Relaxed structures from a DFT study of interstitial H near the interface of HfO2 on Ge(001)

They can include metastable forms and reference structures, such as a clean host or a free molecule. Learned potentials proposed many of the starting structures, and made any amorphous part.

A periodic cell (Ge88H5Hf37O86, charge -1), relaxed in r2SCAN:
216
Lattice="11.3521 0 0 0 11.3521 0 -0.0988 -0.4446 27.7928" pbc="T T T"
Ge 0.334 2.371 0.461
Ge 5.836 7.931 0.517
Ge 11.143 8.705 0.466
Ge 5.073 3.223 0.603
Ge 3.235 4.997 0.58
Ge 8.119 5.491 0.572
Ge 2.643 -0.008 0.682
Ge 8.851 11.187 0.671
Ge 9.827 6.986 1.685
Ge 7.09 9.754 1.707
Ge 4.201 1.372 1.929
Ge 1.445 4.045 1.913
Ge 4.166 6.86 1.929
Ge 6.888 4.045 2.042
Ge 1.291 9.853 2.034
Ge 10.081 1.35 2.072
Ge 11.295 5.567 3.151
Ge 8.49 8.39 3.245
Ge 5.68 11.216 3.183
Ge 8.48 2.71 3.347
Ge 2.778 8.376 3.293
Ge 2.779 2.666 3.44
Ge 5.615 5.576 3.451
Ge 0.009 11.248 3.542
Ge 7.074 1.237 4.703
Ge 9.911 4.201 4.701
Ge 1.356 6.939 4.673
Ge 4.253 9.829 4.675
Ge 4.202 4.12 4.804
Ge 7.083 7.028 4.756
Ge 9.865 9.782 4.769
Ge 1.428 1.311 4.914
Ge 5.68 2.697 6.135
Ge 2.783 5.572 6.143
Ge -0.023 8.368 6.128
Ge 11.32 2.789 6.19
Ge 8.514 5.615 6.158
Ge 5.663 8.448 6.154
Ge 2.888 11.223 6.21
Ge 8.478 11.23 6.164
Ge 7.086 4.156 7.538
Ge 4.212 7.006 7.536
Ge 1.408 9.788 7.547
Ge 4.304 1.318 7.617
Ge 9.895 1.33 7.565
Ge 1.408 4.198 7.609
Ge 9.935 7.009 7.612
Ge 7.089 9.848 7.602
Ge -0.007 -0.112 8.938
Ge 5.649 5.591 8.938
Ge 5.72 -0.087 9.037
Ge 2.865 2.776 8.987
Ge 8.517 2.786 8.981
Ge 0.012 5.615 9.031
Ge 2.811 8.398 8.989
Ge 8.542 8.471 9.021
Ge 1.42 1.317 10.313
Ge 7.074 7.028 10.334
Ge 7.149 1.366 10.423
Ge 4.254 4.226 10.439
Ge 9.966 4.177 10.412
Ge 4.255 9.818 10.361
Ge 1.392 7.05 10.483
Ge 9.978 9.887 10.488
Ge 2.843 -0.082 11.703
Ge 8.551 5.693 11.733
Ge 0.049 2.7 11.774
Ge 5.707 2.777 11.801
Ge 5.652 8.401 11.78
Ge 8.625 0.042 11.894
Ge 2.775 5.606 11.887
Ge 0.045 8.498 11.985
Ge 4.188 1.369 13.108
Ge 7.292 4.126 13.107
Ge 7.079 9.947 13.087
Ge 1.342 4.149 13.254
Ge 4.208 7.023 13.281
Ge 9.925 7.028 13.339
Ge 1.556 9.978 13.33
Ge 10.114 1.379 13.417
Ge 5.933 5.687 14.297
Ge 5.544 -0.106 14.445
Ge 10.843 5.108 14.498
Ge 2.719 2.619 14.597
Ge 9.133 3.323 14.551
Ge 8.245 8.41 14.553
O 6.819 7.265 14.71
Ge 3.246 8.822 14.675
Ge 0.44 0.208 14.893
O 4.422 10.1 15.276
O 1.653 1.442 15.547
H 6.327 0.596 15.564
O 3.9 3.257 15.661
H -0.045 5.352 15.921
O 5.92 5.262 16.02
O 8.674 3.05 16.233
O 3.087 5.816 16.223
O 2.606 8.552 16.252
O 8.094 8.861 16.27
O 11.064 10.849 16.293
O 8.528 5.979 16.641
Hf 6.652 7.174 16.87
O 0.035 7.937 16.997
O 5.061 8.19 17.173
Hf 4.091 4.51 17.318
Hf 7.507 4.21 17.423
Hf 1.9 6.951 17.406
O 8.14 0.54 17.548
O 4.402 0.655 17.502
O 5.801 3.083 17.507
O 2.18 10.693 17.562
Hf 4.134 9.886 17.701
O 0.34 5.646 17.833
O 2.393 3.309 17.853
Hf 2.472 1.274 18.024
Hf 0.381 9.749 17.96
Hf 6.307 1.219 18.138
Hf 9.905 6.714 18.116
Hf 8.211 9.891 18.21
O 5.855 5.722 18.34
O 6.206 10.37 18.302
O 7.691 7.767 18.531
Hf 9.761 1.57 18.59
O 0.521 1.36 18.663
O 10.457 3.557 18.833
O 2.903 5.628 18.756
O 9.996 10.891 18.797
O 8.004 2.717 18.924
O 8.288 5.258 18.933
O 1.965 8.373 18.855
O 10.011 8.598 18.936
Hf 1.011 4.181 19.094
O 4.064 9.931 19.698
Hf 6.825 6.507 19.944
O 5.863 0.989 20.04
O 2.872 1.107 19.971
O 4.273 3.683 19.993
O 10.231 6.109 20.021
O 0.747 10.346 19.964
O 7.98 10.15 20.224
Hf 9.131 4.086 20.398
O 10.011 1.675 20.641
O 6.018 8.221 20.569
O 1.199 2.917 20.737
Hf 10.002 9.701 20.741
O 1.334 5.37 20.786
Hf 3.429 5.406 20.754
Hf 2.437 9.138 20.81
Hf 5.941 10.286 20.785
Hf 0.848 0.921 20.891
Hf 4.465 2.061 21.076
O 3.387 7.362 21.181
O 7.929 5.532 21.314
O 5.4 5.784 21.422
O 0.233 8.451 21.579
O 9.121 8.197 21.827
O 10.45 4.399 21.903
Hf 10.665 6.611 21.914
O 8.066 3.126 21.978
O 4.138 9.602 22.126
O 1.903 10.895 22.117
O 10.702 -0.347 22.159
O 5.326 0.39 22.403
Hf 5.067 7.793 22.389
Hf 0.978 4.008 22.466
O 8.005 0.373 22.561
O 3.127 1.815 22.557
O 3.02 4.516 22.557
Hf 9.393 1.695 22.664
O 5.306 3.198 22.701
Hf 6.783 4.568 22.703
H 2.066 8.57 22.71
O 6.636 9.311 22.778
O 0.26 1.987 23.021
Hf 0.665 9.686 23.348
Hf 3.544 -0.079 23.417
O 0.715 5.951 23.363
O 6.653 6.749 23.363
O 9.403 6.361 23.5
Hf 8.247 8.156 23.686
Hf 6.681 -0.172 23.961
Hf 3.692 3.315 24.038
O 4.505 7.527 24.33
O 10.301 8.941 24.306
O 2.405 9.924 24.449
O 9.447 3.384 24.454
O 1.588 3.721 24.531
O 9.547 0.917 24.651
O 7.181 4.656 24.665
O 4.888 10.503 24.794
O 7.988 9.883 24.92
O 0.333 -0.259 24.978
O 2.838 1.478 24.954
Hf 0.843 1.716 24.977
O 4.604 4.771 25.048
O 6.91 1.543 25.072
Hf 9.159 5.345 25.163
Hf 1.331 5.77 25.336
Hf 5.932 6.299 25.288
O 7.966 7.026 25.535
Hf 9.814 10.476 25.539
Hf 3.599 8.873 25.625
O 2.09 7.534 25.737
Hf 8.548 2.239 25.834
O 10.898 5.743 26.071
O 10.997 2.279 26.621
O 5.176 7.786 26.685
O 2.356 4.882 26.879
O 8.672 0.414 27.021
H 5.494 2.348 27.017
O 8.554 4.076 26.981
H 0.488 7.903 27.008
O 3.357 9.847 27.379
O 9.945 9.61 27.568
O 1.425 0.712 27.662
O 6.64 6.012 27.672

A periodic cell (Ge88H5Hf37O86, charge -1), relaxed in r2SCAN:
216
Lattice="11.3521 0 0 0 11.3521 0 -0.0988 -0.4446 27.7928" pbc="T T T"
Ge 11.094 8.848 0.397
Ge 0.423 2.478 0.492
Ge 8.224 5.535 0.53
Ge 5.896 7.944 0.542
Ge 8.757 0.024 0.637
Ge 2.725 0.068 0.636
Ge 5.162 3.255 0.672
Ge 3.348 5.03 0.672
Ge 9.875 7.059 1.658
Ge 7.109 9.816 1.713
Ge 4.252 1.404 1.965
Ge 10.113 1.421 2.041
Ge 1.513 4.109 1.968
Ge 6.986 4.121 2.049
Ge 4.247 6.896 1.991
Ge 1.327 9.915 1.955
Ge 11.328 5.632 3.157
Ge 8.52 8.437 3.235
Ge 5.704 11.235 3.215
Ge 2.795 8.426 3.269
Ge 8.534 2.758 3.359
Ge 2.822 2.697 3.474
Ge 5.681 5.597 3.49
Ge 0.026 11.277 3.492
Ge 7.112 1.271 4.706
Ge 9.943 4.247 4.713
Ge 1.386 6.988 4.677
Ge 4.256 9.855 4.686
Ge 4.25 4.144 4.832
Ge 7.124 7.071 4.771
Ge 9.897 9.815 4.759
Ge 1.432 1.326 4.902
Ge 2.803 5.596 6.146
Ge -0.011 8.393 6.134
Ge 5.706 2.702 6.156
Ge -0.021 2.803 6.191
Ge 8.53 5.639 6.172
Ge 5.665 8.461 6.159
Ge 2.879 11.235 6.214
Ge 8.498 11.246 6.167
Ge 4.301 1.321 7.617
Ge 9.902 1.343 7.578
Ge 1.421 4.205 7.606
Ge 7.103 4.167 7.554
Ge 4.219 7.02 7.557
Ge 9.946 7.022 7.618
Ge 1.407 9.803 7.566
Ge 7.09 9.86 7.601
Ge -0.016 -0.109 8.96
Ge 5.699 -0.095 9.038
Ge 2.858 2.768 8.992
Ge 8.514 2.783 9.004
Ge 0.005 5.602 9.027
Ge 5.643 5.58 8.95
Ge 2.798 8.4 9.009
Ge 8.531 8.467 9.02
Ge 1.409 1.319 10.337
Ge 7.071 7.011 10.336
Ge 7.114 1.355 10.424
Ge 4.241 4.204 10.45
Ge 9.97 4.166 10.433
Ge 4.231 9.825 10.385
Ge 1.366 7.029 10.483
Ge 9.952 9.877 10.492
Ge 2.808 -0.082 11.749
Ge 8.537 5.666 11.746
Ge 0.034 2.68 11.819
Ge 5.682 2.753 11.828
Ge 5.628 8.374 11.764
Ge 8.573 0.02 11.886
Ge 2.741 5.569 11.881
Ge 0 8.458 11.979
Ge 7.286 4.091 13.124
Ge 7.047 9.901 13.075
Ge 4.163 1.359 13.177
Ge 4.193 6.969 13.241
Ge 1.322 4.141 13.31
Ge 1.492 9.924 13.326
Ge 10.04 1.344 13.414
Ge 9.894 6.989 13.362
Ge 5.895 5.627 14.299
Ge 5.504 -0.186 14.451
Ge 8.179 8.343 14.542
Ge 9.107 3.287 14.607
Ge 10.81 5.084 14.556
Ge 3.183 8.731 14.628
Ge 2.619 2.548 14.682
O 6.741 7.221 14.693
Ge 0.266 0.078 14.88
O 4.37 10 15.239
O 1.463 1.346 15.498
H 6.319 0.479 15.57
O 5.839 5.174 16.001
H 11.252 5.322 15.99
O 3.519 2.848 16.123
O 2.53 8.444 16.194
O 7.983 8.805 16.236
O 8.669 3.011 16.3
O 10.862 10.778 16.289
O 2.982 5.631 16.363
O 8.426 5.932 16.656
Hf 6.525 7.105 16.864
O -0.042 7.902 16.993
O 4.898 8.057 17.18
O 4.289 0.552 17.347
Hf 1.789 6.892 17.416
O 8.048 0.512 17.473
O 5.73 3.02 17.527
Hf 7.439 4.175 17.469
O 2.051 10.654 17.5
Hf 3.92 4.387 17.587
Hf 3.999 9.814 17.597
Hf 2.381 1.308 17.71
O 0.202 5.634 17.885
Hf 6.172 1.093 18
Hf 0.209 9.71 18.008
O 2.113 3.322 18.078
Hf 8.126 9.822 18.127
O 6.084 10.279 18.096
Hf 9.785 6.716 18.171
O 5.81 5.619 18.342
O 0.448 1.181 18.546
Hf 9.697 1.55 18.487
O 7.545 7.715 18.511
O 1.837 8.396 18.802
O 9.816 8.616 18.819
O 9.82 10.892 18.805
O 10.421 3.47 18.948
O 2.687 5.644 18.894
O 7.985 2.701 18.97
O 8.291 5.246 18.958
Hf 0.866 4.295 19.299
O 3.983 9.954 19.612
O 2.826 1.124 19.736
O 4.149 3.771 19.833
O 5.71 0.952 19.895
Hf 6.756 6.422 19.947
O 0.53 10.213 20.041
O 7.718 10.201 20.103
O 10.23 6.141 20.153
Hf 9.025 3.998 20.452
O 10.031 1.358 20.579
O 6.006 8.134 20.607
Hf 0.953 0.856 20.651
Hf 2.402 9.119 20.678
Hf 5.761 10.185 20.704
O 1.18 2.867 20.803
O 3.468 7.444 20.767
Hf 4.369 2.101 20.872
Hf 3.358 5.473 20.904
Hf 9.561 10.404 20.924
O 1.211 5.463 21.058
O 7.85 5.418 21.335
O 5.374 5.685 21.375
O 10.416 3.896 21.89
Hf 10.964 6.768 21.913
O 9.548 8.588 21.872
O 1.994 10.836 21.981
O 8.039 2.995 22.054
O 0.947 8.3 22.115
O 4.1 9.453 22.11
O 10.892 -0.126 22.34
O 8.36 0.148 22.348
O 5.423 0.258 22.255
O 2.988 4.162 22.429
Hf 4.975 7.609 22.383
O 3.233 1.666 22.474
O 5.344 3.104 22.469
Hf 0.969 3.893 22.63
Hf 9.65 1.828 22.715
O 6.764 9.286 22.707
Hf 6.745 4.49 22.758
H 3.521 6.395 22.788
Hf 3.643 -0.165 23.303
O 9.506 6.462 23.314
O 6.726 6.667 23.322
O 0.348 2.044 23.377
Hf 0.611 9.877 23.419
O 0.578 5.714 23.542
Hf 8.329 8.224 23.59
Hf 6.808 -0.184 23.76
Hf 3.856 3.177 23.938
O 2.416 9.871 24.345
O 9.594 3.423 24.421
O 4.796 7.677 24.416
O 10.325 9.075 24.397
O 9.254 0.988 24.602
O 6.698 1.666 24.747
O 1.867 3.711 24.662
O 7.416 4.529 24.723
O 4.901 4.753 24.682
O 4.998 10.483 24.681
O 3.09 1.405 24.924
O 7.966 9.873 24.903
Hf 9.404 5.409 25.015
O 0.283 -0.127 25.116
Hf 1.127 1.734 25.215
Hf 6.096 6.331 25.279
Hf 1.463 5.739 25.426
O 8.111 7.009 25.426
Hf 8.246 2.496 25.597
Hf 3.714 8.915 25.591
Hf 9.715 10.637 25.561
O 2.247 7.511 25.668
O 11.007 5.777 26.16
O 11.21 2.477 26.665
O 5.194 7.768 26.732
O 2.603 4.951 26.92
H 0.333 8.06 26.878
O 8.506 0.589 26.981
O 8.65 4.119 26.961
H 5.533 2.403 27.055
O 3.436 9.957 27.305
O 1.573 0.865 27.617
O 6.743 6.068 27.643
O 9.872 9.776 27.571

A periodic cell (Ge88H5Hf37O86, charge -1), relaxed in r2SCAN:
216
Lattice="11.3521 0 0 0 11.3521 0 -0.0988 -0.4446 27.7928" pbc="T T T"
Ge 0.401 2.413 0.529
Ge 5.879 7.936 0.493
Ge 11.118 8.803 0.49
Ge 5.134 3.227 0.641
Ge 3.294 4.995 0.608
Ge 8.189 5.51 0.592
Ge 8.762 0.021 0.669
Ge 2.703 11.337 0.681
Ge 9.846 7.038 1.704
Ge 7.088 9.805 1.694
Ge 4.234 1.375 1.949
Ge 4.204 6.884 1.926
Ge 1.491 4.085 1.957
Ge 1.332 9.867 2.037
Ge 10.088 1.423 2.091
Ge 6.941 4.077 2.063
Ge 11.314 5.605 3.167
Ge 8.494 8.437 3.243
Ge 5.691 11.224 3.21
Ge 2.794 8.376 3.302
Ge 8.499 2.745 3.392
Ge 2.808 2.679 3.458
Ge 5.638 5.597 3.455
Ge 0.014 11.269 3.519
Ge 7.088 1.251 4.721
Ge 9.925 4.239 4.723
Ge 1.369 6.955 4.694
Ge 4.253 9.841 4.687
Ge 4.226 4.138 4.813
Ge 7.091 7.061 4.755
Ge 9.879 9.807 4.766
Ge 1.427 1.326 4.908
Ge 5.685 2.706 6.146
Ge 11.328 8.385 6.132
Ge 11.325 2.803 6.194
Ge 2.791 5.575 6.151
Ge 8.512 5.646 6.165
Ge 5.66 8.459 6.16
Ge 2.877 11.233 6.212
Ge 8.488 11.24 6.172
Ge 7.086 4.171 7.539
Ge 4.21 7.015 7.541
Ge 4.294 1.328 7.617
Ge 9.895 1.345 7.568
Ge 1.409 4.203 7.616
Ge 9.929 7.028 7.619
Ge 1.398 9.803 7.553
Ge 7.088 9.856 7.602
Ge -0.021 -0.102 8.946
Ge 5.638 5.59 8.941
Ge 5.712 -0.081 9.029
Ge 2.854 2.774 8.996
Ge 8.508 2.795 8.979
Ge -0.003 5.617 9.025
Ge 2.796 8.401 8.984
Ge 8.525 8.476 9.03
Ge 1.399 1.322 10.325
Ge 7.059 7.019 10.34
Ge 4.24 9.824 10.343
Ge 7.134 1.373 10.418
Ge 4.241 4.224 10.442
Ge 9.95 4.181 10.411
Ge 1.37 7.049 10.473
Ge 9.952 9.898 10.488
Ge 2.826 -0.09 11.695
Ge 8.53 5.677 11.742
Ge 0.016 2.703 11.783
Ge 5.696 2.775 11.804
Ge 5.617 8.395 11.76
Ge 8.6 0.052 11.898
Ge 2.738 5.591 11.875
Ge 0.013 8.492 11.965
Ge 4.161 1.37 13.097
Ge 7.278 4.109 13.13
Ge 7.047 9.932 13.056
Ge 1.308 4.147 13.265
Ge 4.172 7.005 13.25
Ge 9.907 7.021 13.33
Ge 1.518 9.962 13.298
Ge 10.085 1.389 13.435
Ge 5.887 5.671 14.274
Ge 5.491 -0.144 14.405
Ge 10.825 5.121 14.526
Ge 8.208 8.388 14.509
Ge 2.694 2.614 14.591
Ge 9.118 3.33 14.606
O 6.792 7.24 14.669
Ge 3.154 8.754 14.653
Ge 0.41 0.175 14.87
O 4.327 10.072 15.204
H 6.28 0.521 15.545
O 1.643 1.407 15.543
O 3.855 3.294 15.648
O 5.82 5.282 15.995
H 11.27 5.391 15.952
O 2.93 5.814 16.245
O 8.039 8.859 16.214
O 11.031 10.759 16.22
O 8.686 3.073 16.3
O 2.512 8.544 16.253
O 8.448 5.98 16.674
Hf 6.593 7.164 16.835
O 11.222 7.952 17.058
O 4.976 8.165 17.076
O 4.277 0.653 17.337
Hf 4.011 4.543 17.316
Hf 1.738 6.943 17.43
O 8.019 0.59 17.477
O 5.751 3.114 17.479
Hf 7.475 4.231 17.479
Hf 4.037 9.883 17.518
O 2.067 10.647 17.604
O 2.334 3.329 17.823
Hf 2.334 1.269 17.907
O 0.189 5.664 17.945
Hf 6.164 1.217 17.989
Hf 0.233 9.755 18.019
Hf 8.134 9.915 18.105
Hf 9.763 6.817 18.227
O 6.073 10.364 18.169
O 5.834 5.722 18.305
O 0.42 1.427 18.493
O 7.606 7.796 18.496
Hf 9.68 1.592 18.569
O 9.906 10.924 18.596
O 2.794 5.673 18.767
O 1.73 8.323 18.934
O 7.979 2.764 18.971
O 10.406 3.54 18.993
O 8.265 5.31 18.977
Hf 0.965 4.162 19.102
O 9.862 8.697 19.073
O 3.925 9.786 19.521
O 5.694 1.041 19.883
O 2.79 1.079 19.872
O 4.123 3.726 19.929
Hf 6.757 6.486 19.957
O 7.818 10.336 20.045
O 0.543 10.363 20.052
O 10.067 6.251 20.158
Hf 9.095 4.161 20.474
Hf 5.713 10.324 20.518
O 10.057 1.235 20.622
O 1.142 2.925 20.728
O 6.16 8.261 20.704
O 1.201 5.426 20.822
Hf 3.318 5.449 20.765
Hf 2.395 9.105 20.751
Hf 9.697 10.122 20.826
Hf 0.914 0.895 20.967
Hf 4.336 2.092 20.98
O 5.226 5.934 21.162
O 7.678 5.32 21.365
O 3.23 7.386 21.373
O 10.427 4.48 21.942
Hf 10.847 6.686 21.941
O 8.245 2.912 21.972
O 0.791 8.313 22.013
O 9.459 8.455 21.987
O 4.239 9.564 22.034
H 6.677 10.068 21.99
O 1.996 10.791 22.061
O 5.265 0.477 22.294
O 10.883 -0.352 22.374
O 8.446 -0.192 22.408
O 2.995 1.791 22.449
Hf 5.094 7.666 22.408
Hf 0.921 3.995 22.495
O 2.976 4.482 22.54
O 5.235 3.157 22.635
Hf 9.447 1.44 22.711
Hf 6.883 4.19 22.878
O 0.239 1.988 22.959
Hf 3.571 -0.086 23.356
O 6.354 6.113 23.378
O 0.753 5.884 23.474
O 9.496 6.387 23.491
O 6.683 8.691 23.453
Hf 0.641 9.71 23.475
Hf 6.707 10.861 23.616
Hf 8.53 8.187 23.901
Hf 3.619 3.236 24.018
O 2.51 9.678 24.215
O 7.395 1.47 24.302
O 4.434 7.366 24.352
O 9.838 3.467 24.568
O 1.603 3.68 24.561
O 10.445 8.935 24.607
O 9.865 1.047 24.749
O 4.944 10.492 24.691
O 7.439 4.233 24.828
O 2.814 1.409 24.851
O 8.178 10.028 24.943
Hf 0.727 1.757 24.979
O 0.497 -0.282 25.124
O 4.688 4.512 25.137
Hf 9.323 5.344 25.193
Hf 5.879 6.149 25.282
Hf 1.389 5.78 25.412
O 7.944 6.892 25.46
Hf 8.521 2.397 25.63
Hf 3.66 8.822 25.602
Hf 9.905 10.6 25.69
O 2.128 7.539 25.848
O 10.966 5.838 26.178
O 11.108 2.35 26.707
O 5.215 7.749 26.651
O 2.437 4.851 26.891
O 8.596 0.585 26.989
H 5.553 2.355 27.048
O 8.698 4.115 27.037
H 0.37 8.04 26.973
O 3.382 9.921 27.279
O 6.689 6.01 27.697
O 9.916 9.761 27.672
O 1.457 0.718 27.758

A periodic cell (Ge88H5Hf37O86, charge -1), relaxed in r2SCAN:
216
Lattice="11.3521 0 0 0 11.3521 0 -0.0988 -0.4446 27.7928" pbc="T T T"
Ge 7.823 5.6 0.324
Ge 0.401 2.462 0.5
Ge 6.243 7.879 0.494
Ge 11.05 8.766 0.518
Ge 2.681 0.048 0.662
Ge 8.766 0.006 0.707
Ge 5.164 3.22 0.714
Ge 3.436 5.025 0.651
Ge 9.68 6.983 1.6
Ge 6.977 9.92 1.72
Ge 4.334 7.023 1.834
Ge 1.496 4.182 1.894
Ge 4.195 1.406 1.991
Ge 1.313 9.889 1.993
Ge 10.109 1.446 2.072
Ge 6.965 4.153 2.057
Ge 11.289 5.677 3.108
Ge 2.815 8.403 3.246
Ge 8.442 8.486 3.182
Ge 5.679 -0.017 3.271
Ge 2.756 2.741 3.438
Ge 8.53 2.809 3.368
Ge 5.62 5.65 3.439
Ge 0.014 11.284 3.509
Ge 7.089 1.347 4.74
Ge 9.957 4.287 4.707
Ge 1.37 7 4.659
Ge 7.087 7.101 4.74
Ge 9.851 9.816 4.735
Ge 4.246 9.874 4.677
Ge 4.208 4.185 4.793
Ge 1.412 1.359 4.902
Ge 2.776 5.614 6.139
Ge 8.509 5.676 6.146
Ge 11.321 8.416 6.11
Ge 2.87 -0.091 6.202
Ge 8.478 -0.081 6.155
Ge 5.671 2.775 6.156
Ge 11.312 2.829 6.199
Ge 5.647 8.482 6.157
Ge 7.079 4.218 7.549
Ge 4.201 7.035 7.544
Ge 1.386 9.831 7.545
Ge 4.289 1.355 7.609
Ge 9.88 1.364 7.571
Ge 1.406 4.23 7.615
Ge 9.926 7.054 7.606
Ge 7.077 9.881 7.6
Ge 11.318 -0.085 8.948
Ge 5.696 -0.061 9.034
Ge 2.849 2.791 8.998
Ge 8.487 2.81 8.985
Ge -0.021 5.633 9.027
Ge 5.629 5.618 8.958
Ge 2.779 8.418 8.983
Ge 8.517 8.49 9.03
Ge 1.389 1.338 10.327
Ge 7.117 1.385 10.436
Ge 9.936 4.188 10.422
Ge 7.056 7.031 10.357
Ge 4.222 9.836 10.353
Ge 4.244 4.226 10.455
Ge 1.356 7.059 10.476
Ge 9.947 9.908 10.493
Ge 2.793 -0.087 11.71
Ge 0.009 2.708 11.797
Ge 5.685 2.775 11.847
Ge 8.504 5.663 11.769
Ge 5.618 8.411 11.768
Ge 8.587 0.053 11.908
Ge 2.728 5.59 11.87
Ge -0.007 8.492 11.98
Ge 4.137 1.348 13.123
Ge 7.046 9.935 13.09
Ge 7.274 4.095 13.203
Ge 4.171 7 13.231
Ge 1.309 4.147 13.278
Ge 9.883 7.012 13.34
Ge 1.486 9.968 13.333
Ge 10.069 1.387 13.447
Ge 5.859 5.666 14.309
Ge 5.479 -0.159 14.438
Ge 10.827 5.122 14.53
Ge 8.184 8.37 14.545
Ge 2.664 2.585 14.614
Ge 3.164 8.754 14.625
Ge 9.145 3.311 14.675
O 6.749 7.242 14.737
Ge 0.346 0.166 14.919
O 4.383 9.998 15.261
H 6.258 0.533 15.576
O 1.595 1.393 15.589
O 3.829 3.191 15.722
H 11.282 5.415 15.945
O 5.782 5.267 16.042
O 2.535 8.504 16.229
O 2.928 5.739 16.253
O 8.033 8.804 16.276
O 10.938 10.841 16.327
O 8.8 3.019 16.411
O 8.418 5.928 16.698
Hf 6.561 7.125 16.879
O 11.26 7.962 17.07
O 4.9 8.025 17.239
O 4.231 0.579 17.342
Hf 4.016 4.475 17.326
Hf 1.786 6.934 17.408
O 8.013 0.549 17.508
O 5.804 3.029 17.473
Hf 7.504 4.172 17.519
Hf 3.998 9.792 17.549
O 2.039 10.595 17.597
Hf 6.115 1.1 17.942
Hf 2.306 1.226 17.885
O 2.288 3.289 17.858
O 0.223 5.665 17.913
Hf 0.195 9.765 18.049
Hf 8.106 9.87 18.137
O 6.069 10.274 18.092
Hf 9.78 6.8 18.183
O 5.837 5.62 18.389
Hf 9.673 1.603 18.533
O 7.609 7.725 18.539
O 0.411 1.279 18.588
O 2.833 5.65 18.765
O 9.82 10.934 18.784
O 1.825 8.309 18.926
O 10.454 3.525 19.007
O 8.301 5.266 19.006
O 9.835 8.687 19.012
O 8.031 2.758 19.057
Hf 0.982 4.207 19.109
O 3.953 9.853 19.582
O 4.19 3.674 19.843
O 5.713 0.903 19.858
O 2.78 1.049 19.853
Hf 6.781 6.438 19.967
O 10.158 6.25 20.099
O 7.725 10.186 20.128
O 0.54 10.279 20.075
Hf 9.115 4.114 20.505
O 5.946 8.148 20.553
Hf 5.709 10.206 20.643
O 10.053 1.362 20.671
O 1.168 2.884 20.713
Hf 3.424 5.4 20.723
O 1.295 5.395 20.825
Hf 2.398 9.066 20.758
Hf 0.885 0.852 20.908
Hf 4.397 2.027 20.889
Hf 9.632 10.152 20.858
O 7.832 5.436 21.388
O 5.345 5.747 21.449
O 3.284 7.305 21.379
Hf 10.8 6.721 21.886
O 9.41 8.406 21.894
O 10.498 4.524 21.978
O 0.816 8.269 22.031
O 4.158 9.507 22.05
O 8.176 3.028 22.061
O 1.96 10.769 22.084
O 5.386 0.265 22.283
O 8.318 -0.013 22.414
O 3.14 1.683 22.426
Hf 0.974 3.917 22.431
O 3.01 4.351 22.413
O 10.822 10.975 22.355
O 5.325 3.007 22.481
Hf 5.132 7.697 22.456
Hf 9.46 1.575 22.718
Hf 6.718 4.438 22.795
O 6.702 9.156 22.819
O 0.291 1.947 22.962
H 1.796 6.523 22.986
Hf 3.59 -0.189 23.369
O 1.077 6.025 23.414
O 6.769 6.664 23.374
O 9.646 6.449 23.533
Hf 0.633 9.721 23.49
Hf 6.754 -0.296 23.806
Hf 8.343 8.114 23.751
Hf 3.717 3.151 23.872
O 4.52 7.399 24.345
O 2.518 9.609 24.272
O 9.784 3.392 24.497
O 1.663 3.66 24.482
O 4.908 4.636 24.479
O 10.356 8.941 24.469
O 7.225 1.517 24.635
O 7.476 4.488 24.629
O 9.78 0.952 24.699
O 4.981 10.467 24.72
O 2.822 1.347 24.814
O 8.05 9.875 24.928
Hf 0.789 1.693 24.997
O 0.45 -0.327 25.135
Hf 9.354 5.324 25.182
Hf 6.03 6.161 25.317
Hf 1.589 5.658 25.521
O 8.066 6.937 25.551
Hf 3.746 8.789 25.7
Hf 9.829 10.507 25.655
Hf 8.624 2.35 25.763
O 2.301 7.415 25.963
O 11.122 5.654 26.087
O 11.046 2.312 26.648
O 5.413 7.772 26.66
O 2.756 4.672 26.789
O 8.616 0.531 26.979
O 8.717 4.122 26.964
H 0.283 7.996 26.989
H 5.504 2.342 27.097
O 6.232 5.208 27.093
O 3.353 9.989 27.239
O 9.88 9.737 27.642
O 1.502 0.823 27.67
